Q: What does DFT (PBEsol) give for Cl on the Al site at the (101)[010] symmetric tilt grain boundary in θ-CuAl2 (0.92 nm² per solute atom) (remark: not checked against measurements; a lower structure of the clean boundary exists; the solute relaxes over 1 Å off that site)?
A: The lowest segregation energy, referenced to a substitutional site in bulk CuAl2 (negative values favour segregation) is -1.05 eV.